Computed values

* diamond-cubic Ge [Fd-3m, no. 227], Si_Ge-B_Ge associate, at the measured lattice, charge -1, C3v symmetry, local vibrational mode: the 4th highest of 4: DFT-r2SCAN fraction of the mode's kinetic energy on a Ge atom 2.17 Å from the defect's B atom (2nd largest fraction among 3 such atoms) 0.03, mode KE fraction on one Ge at 2.17 Å from defect B (3rd highest of 3 values) 0.03, angular deviation from ⟨111⟩ of the motion of the silicon atom in the defect 0 °
* wurtzite GaN [P63mc], B on Ga's site next to Ca on Ga's site, charge 0, Cs symmetry, local vibrational mode: the 2nd highest of 9: DFT-r2SCAN KE(defect B)/KE(mode) 0.66, proportion of the vibrational mode's kinetic energy carried by an N neighbour 1.54 Å away from the B of the defect (greater share of 2 such neighbours) 0.14, mode kinetic energy fraction on N at 1.54 Å from the defect B atom (lower value of 2 such neighbors) 0.12, fraction of the mode's kinetic energy on one N atom 1.44 Å from the defect B atom 0.03, angle between the c axis and the displacement of the defect B atom 90 °
* bixbyite Y2O3, Si_Y-Al_Y associate, charge +1, C1 symmetry, local vibrational mode: the 4th highest of 5, mainly a stretch of O-Si: DFT-r2SCAN KE(O)/KE(mode) for O at 1.69 Å from defect Si (maximum over 3 such atoms) 0.50, KE(defect Si)/KE(mode) 0.18, fraction of the mode's kinetic energy on one O atom 1.66 Å from the defect Si atom 0.16, KE(O)/KE(mode) for O at 1.69 Å from defect Si (2nd highest ratio of 3 such atoms) 0.07, fraction of the mode's kinetic energy on an O atom 1.69 Å from the defect's Si (3rd largest fraction among 3 such atoms) 0.04
* zinc-blende GaAs [F-43m], S on As's site next to interstitial H, charge 0, C3v symmetry, local vibrational mode: the highest of 4, mainly a stretch of Ga-H: DFT-r2SCAN KE(defect H)/KE(mode) 0.99, angular deviation from ⟨111⟩ of the motion of the hydrogen atom in the defect 0 °
* 2H-AlN, Sc_Al-B_Al associate, charge 0, C1 symmetry, local vibrational mode: the highest of 2, mainly a stretch of N-B, in a phonon gap: DFT-r2SCAN KE(defect B)/KE(mode) 0.19, fraction of the mode's kinetic energy on one N atom 1.66 Å from the defect B atom 0.14, fraction of the mode's kinetic energy on one N atom 1.62 Å from the defect B atom 0.12, fraction of the mode's kinetic energy on one N atom 1.68 Å from the defect B atom 0.06, fraction of the mode's kinetic energy on one N atom 1.73 Å from the defect B atom 0.03
* B4 ZnO, Na_Zn-F_O associate, charge 0, Cs symmetry, local vibrational mode: the 2nd highest of 2, in a phonon gap: DFT-r2SCAN KE(defect F)/KE(mode) 0.82, fraction of the mode's kinetic energy on a Zn atom 2.10 Å from the defect's F atom (larger fraction of 2 such atoms) 0.04, fraction of the mode's kinetic energy on a Zn atom 2.10 Å from the defect's F atom (smaller fraction of 2 such atoms) 0.04, angle between the c axis and the displacement of the defect F atom 89 °
* bixbyite In2O3, Si_In-N_O associate, charge +4, C1 symmetry, local vibrational mode: the highest of 6 found about its light atoms, shared by the defect's Si and N: DFT-r2SCAN (remark: the defect has a further local mode, which wasn't calculated) KE(defect N)/KE(mode) 0.63, KE(defect Si)/KE(mode) 0.13, fraction of the mode's kinetic energy on one O atom 1.44 Å from the defect N atom 0.12, fraction of the mode's kinetic energy on one O atom 1.49 Å from the defect N atom 0.07, fraction of the mode's kinetic energy on one O atom 1.61 Å from the defect Si atom 0.05, angular deviation from ⟨110⟩ of the motion of the nitrogen atom in the defect 11 °
* beta-SiC, C_i center, 3C polytype, charge +1, D2 but nearly D2d symmetry, local vibrational mode: the only one, mainly a stretch of C-C: DFT-r2SCAN KE(defect C)/KE(mode) 0.50, proportion of the vibrational mode's kinetic energy localised on one carbon atom 1.31 Å from the defect's carbon 0.50, angular deviation from ⟨100⟩ of the motion of the carbon atom in the defect 1 °
* rutile GeO2 [P4_2/mnm, no. 136], H_i-N_O associate, charge 0, Cs symmetry, local vibrational mode: the 3rd highest of 3, a bend or wag of H across its bond to N: DFT-r2SCAN KE(defect H)/KE(mode) 0.89, KE(defect N)/KE(mode) 0.10, angle between the c axis and the displacement of the defect H atom 0 °
* 2H-WSe2, H_i-Ta_W associate, 2H polytype, at the measured lattice, charge 0, C2v symmetry, local vibrational mode: the 3rd highest of 3: DFT-r2SCAN KE(defect H)/KE(mode) 0.99, angle between the c axis and the displacement of the defect H atom 0 °
* zinc-blende SiGe [F-43m], B on Si's site next to Sb on Si's site, an ordered alloy, charge 0, Cs symmetry, local vibrational mode: the highest of 3: DFT-r2SCAN KE(defect B)/KE(mode) 0.92, fractional contribution to the mode kinetic energy from a Ge neighbour 2.13 Å away from the B of the defect 0.04, angular deviation from ⟨100⟩ of the motion of the boron atom in the defect 18 °
* hexagonal La2O3, O_i-Si_La associate, charge -1, at a 4-fold site of O, C1 but nearly Cs symmetry, local vibrational mode: the 3rd highest of 5: DFT-r2SCAN (remark: the structure may be metastable in r2SCAN) KE(defect Si)/KE(mode) 0.44, proportion of the vibrational mode's kinetic energy carried by an O neighbour 1.67 Å away from the Si of the defect (greater share of 2 such neighbours) 0.22, fraction of the mode's kinetic energy on one O atom 1.68 Å from the defect Si atom 0.22, mode kinetic energy fraction on O at 1.67 Å from the defect Si atom (lower value of 2 such neighbors) 0.10, angle between the c axis and the displacement of the defect Si atom 84 °
* cuprite Cu2O, H_i-Zn_Cu associate, charge 0, C1 but nearly Cs symmetry, local vibrational mode: the 2nd highest of 3: DFT-r2SCAN (remark: the structure may be metastable in r2SCAN) KE(defect H)/KE(mode) 0.79, fractional contribution of a nearby oxygen atom to the kinetic energy of the mode (greater of 2 such contributions) 0.09, fractional contribution of a nearby oxygen atom to the kinetic energy of the mode (lesser of 2 such contributions) 0.07, angular deviation from ⟨111⟩ of the motion of the hydrogen atom in the defect 12 °
* θ-Al2O3 [C2/m], vacancy of Al next to interstitial H, charge -1, Cs symmetry, local vibrational mode: the only one, mainly a stretch of O-H: DFT-r2SCAN KE(defect H)/KE(mode) 0.94, fraction of the mode's kinetic energy on one O atom 0.97 Å from the defect H atom 0.06
* HfO2 [Pca21], Ta on Hf's site next to interstitial H, charge -1, C1 symmetry, local vibrational mode: the highest of 3, mainly a stretch of Ta-H: DFT-r2SCAN KE(defect H)/KE(mode) 0.99
* cubic Sc2O3 [Ia-3], N on O's site next to a vacancy of Sc, charge +4, C1 symmetry, local vibrational mode: the 4th highest of 5 found about its light atoms: DFT-r2SCAN KE(defect N)/KE(mode) 0.64, fraction of the mode's kinetic energy on one O atom 1.28 Å from the defect N atom 0.14, fraction of the mode's kinetic energy on one O atom 1.25 Å from the defect N atom 0.11, fraction of the mode's kinetic energy on one O atom 1.23 Å from the defect N atom 0.10, angular deviation from ⟨110⟩ of the motion of the nitrogen atom in the defect 18 °
* HfZrO4 [Pc], N on O's site next to Y on Hf's site, polar orthorhombic phase, Hf and Zr in alternate (001) planes, charge 0, at a 3-fold site of O, C1 symmetry, local vibrational mode: the only one, an asymmetric O-N-Zr stretch: DFT-r2SCAN (remark: may lie within the host's longitudinal optical band) KE(defect N)/KE(mode) 0.57, fraction of the mode's kinetic energy on one O atom 1.53 Å from the defect N atom 0.30
* zinc-blende ZnS [F-43m], S on Zn's site, charge +1, Cs but nearly C2v symmetry, local vibrational mode: the 2nd highest of 3, an asymmetric S-S-S stretch: DFT-r2SCAN (remark: may lie within the host's longitudinal optical band) KE(defect S)/KE(mode) 0.30, fractional contribution to the mode kinetic energy from the greater contributor of 2 sulfur atoms 2.13 Å from the defect's sulfur 0.12, fraction of the mode's kinetic energy on an S atom 2.13 Å from the defect S (smaller fraction of 2 such atoms) 0.10, mode kinetic energy fraction on the top contributor of 3 nearby S atoms 0.06, mode kinetic energy fraction on the 2nd-largest contributor of 3 nearby S atoms 0.03, fraction of the mode's kinetic energy on a nearby S atom (3rd largest contribution among 3 such atoms) 0.02
* 2H-MoS2 [P63/mmc], Ta on Mo's site next to interstitial H, 2H polytype, at the measured lattice, charge 0, C2v symmetry, local vibrational mode: the 4th highest of 4, mostly of atoms other than the defect's H, in a phonon gap: DFT-r2SCAN fraction of the mode's kinetic energy on a Mo atom 1.83 Å from the defect's H atom (larger fraction of 2 such atoms) 0.20, fraction of the mode's kinetic energy on a Mo atom 1.83 Å from the defect's H atom (smaller fraction of 2 such atoms) 0.20, fractional contribution to the mode kinetic energy from a Ta neighbour 1.92 Å away from the H of the defect 0.07
* m-ZrO2, Si_Zr-Si_Zr associate, charge +1, C1 symmetry, local vibrational mode: the 2nd highest of 3: DFT-r2SCAN fractional contribution to the mode's kinetic energy from the defect silicon atom whose nearest oxygen neighbour is closer 0.45, fraction of the mode's kinetic energy on one O atom 1.65 Å from the defect Si atom 0.25, fraction of the mode's kinetic energy on one O atom 1.66 Å from the defect Si atom 0.22
* beta-Si3N4, Si_N-Mg_Si associate, charge -1, C1 symmetry, local vibrational mode: the 3rd highest of 6, mostly of atoms other than the defect's Mg: DFT-r2SCAN (remark: the structure may be metastable in r2SCAN; may lie within the host's longitudinal optical band) proportion of the vibrational mode's kinetic energy carried by an N neighbour 1.92 Å away from the Mg of the defect (greater share of 2 such neighbours) 0.64, mode kinetic energy fraction on N at 1.92 Å from the defect Mg atom (lower value of 2 such neighbors) 0.10
* zinc blende InP, H_i-N_P associate, charge +1, C3v symmetry, local vibrational mode: the 4th highest of 4: DFT-r2SCAN (remark: may lie within the host's longitudinal optical band) KE(defect N)/KE(mode) 0.52, mode kinetic energy fraction on the top contributor of 3 nearby P atoms 0.11, mode kinetic energy fraction on the 2nd-largest contributor of 3 nearby P atoms 0.10, fraction of the mode's kinetic energy on a nearby P atom (3rd largest contribution among 3 such atoms) 0.10, KE(defect H)/KE(mode) 0.04, angular deviation from ⟨111⟩ of the motion of the nitrogen atom in the defect 3 °
* tungstenite (WS2) [P6_3/mmc, no. 194], N_S center, 2H polytype, at the measured lattice, charge -1, C3v symmetry, local vibrational mode: the 3rd highest of 3, mostly of atoms other than the defect's N, in a phonon gap: DFT-r2SCAN largest single-atom fractional contribution to the mode kinetic energy among the 3 W neighbors 2.02 Å away from the N of the defect 0.29, fraction of the mode's kinetic energy on a W atom 2.02 Å from the defect's N atom (2nd largest fraction among 3 such atoms) 0.28, mode KE fraction on one W at 2.02 Å from defect N (3rd highest of 3 values) 0.26
* B1 MgO, Ga_Mg-B_Mg associate, charge +2, Cs symmetry, local vibrational mode: the 3rd highest of 4, mostly of atoms other than the defect's B: DFT-r2SCAN KE(O)/KE(mode) for O at 1.41 Å from defect B (maximum over 3 such atoms) 0.32, KE(O)/KE(mode) for O at 1.41 Å from defect B (2nd highest ratio of 3 such atoms) 0.31, fraction of the mode's kinetic energy on an O atom 1.41 Å from the defect's B (3rd largest fraction among 3 such atoms) 0.31, KE(defect B)/KE(mode) 0.04